C dangling bond (backed by three Si, a C adatom over a second-layer C) with added H near the interface of SiO2 on the polar faces of 4H-SiC, 0.4 Å into the amorphous SiO$_2$ from interface 1, the Si face (0001) of 4H-SiC against SiO$_2$
functional: HSE06
remark: one site in one model; the defect moves or rebonds away from this site
total spin magnetic moment (q = +2): 0.00 Bohr magnetons